{"compound": "amorphous InGaZnO4 of low density (4.75 g/cm³)", "system": "In atom (bonded to 5 O; to 6 O without the defect; 3.15 Å from the defect) at interstitial H (charge -1; as H on metal; nearest metals Zn at 1.7 Å, In at 1.8 Å, Zn at 2.9 Å, In at 3.2 Å and Ga at 3.3 Å)", "method": "HSE06 on r2SCAN geometries", "remark": "such values missed their lab check, which had only other elements; a learned potential made the glass; usually not the lowest form at this charge", "indium-115 quadrupolar coupling C_Q [MHz]": -280}
{"compound": "third saddle point along the reaction path for Sc–O bond rupture by HCl in water-solvated Sc(OH)F(H₂O)-OSc(OH)₂(H₂O) (cluster model for Sc₂O₃)", "system": "3 further explicit waters, etchant at 1 mol/L, its parts already together, a path on which the metal first binds the new group; at this point: Sc-O breaks", "method": "ωB97M-V/SMD//B3LYP-D4", "Wiberg bond index of the Sc–O bond to the leaving group": 0.04, "IAO atomic charge at the Sc centre [e]": 1.34, "IAO partial charge of the leaving oxygen atom [e]": -0.70}
{"compound": "amorphous In-Ga-Zn oxide (In:Ga:Zn = 3:1:1)", "system": "O atom (neighbours In at 2.11 Å (which has 6 O), In at 2.13 Å (6 O), In at 2.14 Å (6 O), In at 2.40 Å (6 O)), defect-free, quenched sample 3, 1 eV broadening, energy scale calibrated to ZnO's measured peak", "method": "r2SCAN with half a core hole", "remark": "such values missed their lab check; a learned potential made the glass", "onset energy of the oxygen K-edge NEXAFS spectrum at the 0.25 Mb level [eV]": 531.40, "centroid energy of the O K-edge absorption spectrum between 528 and 548 eV [eV]": 538.45, "energy position of peak 1 of 2 in the O K-edge X-ray absorption near-edge structure [eV]": 533.5, "hν at the 2nd of 2 O K-edge absorption maxima [eV]": 539.1}
{"compound": "SiO₂/Si₀.₇₅Ge₀.₂₅(001) strained to Si", "system": "Si dangling bond (backed by two Si and one Ge, a model of the Pb1 centre) near the interface, 1.0 Å into the Si0.75Ge0.25 from interface 1, total charge 0, reaction: Si• + H2O → Si-OH + H", "method": "LC-ωPBE", "remark": "one path at one site in one model; the released atom ends up bonded, not free; not checked against measurements", "forward activation energy [eV]": 2.03, "activation energy for the reverse reaction, Ea,r [eV]": 2.07, "energy change of the reaction (products minus reactants) [eV]": -0.04}
{"compound": "monoclinic (P21/c) HfO2 with Sm on 18.8% of the cation sites and compensating vacancies on 4.69% of the O sites", "system": "stress-free, one quasi-random Hf26Sm6O61 cell", "method": "DFT (PBEsol)", "remark": "not checked against measurements", "tr(ε∞)/3": 4.80}
{"compound": "zinc-blende boron monophosphide", "system": "aluminum replacing boron, Δμi = 0 for all elements, relative to the elemental phases", "method": "hybrid DFT (HSE06)", "remark": "not checked against measurements", "defect formation energy with EF halfway between the VBM and CBM [eV]": 1.99, "most stable charge state with the Fermi level at midgap [e]": 0.00, "defect formation energy at the valence band maximum (q = 0) [eV]": 1.99}
{"compound": "hydrogenated amorphous silicon carbonitride (SiCN:H) with 21% H (modelled as Si46N32C26H28)", "system": "reaction Si-N + HF → Si-F + H-N of one molecule with one Si-N bond, at one 1.79 Å bond picked for a low product, with the attacked Si bonded to 1 H and 3 N, and the leaving N to 3 Si at angles of 89° and 120° to the bond", "method": "r2SCAN+rVV10", "remark": "barely checked against measurements; the glass is a bond-switching model; this glass's gap and easiest reactions may be those of defects; probably about 0.2 eV too low, to judge by coupled cluster on molecules; the highest of 2 saddles", "barrier height ΔE‡ relative to the infinitely separated molecule and glass [eV]": 0.14, "activation barrier ΔE‡ referenced to the molecule's most stable precursor state at the bond [eV]": 0.80}
{"compound": "brookite TiO2 with 1 Al for Ti and 1 F for O in 8 formula units", "system": "stress-free, lowest-energy arrangement identified", "method": "DFT (PBEsol)", "remark": "the same calculation in r2SCAN+rVV10 missed its lab check; these methods wrongly put other TiO2 phases below rutile; the brookite cell's phonons weren't tested", "energy difference ΔE relative to the rutile structure [meV per formula unit]": -29.2}